crystal	space group	system	method	minimum direct gap minus fundamental gap from G0W0 on top of r2SCAN [eV]
rhombohedral AlGaLa2O6	R-3	start: r²SCAN	G0W0 from r2SCAN	0.09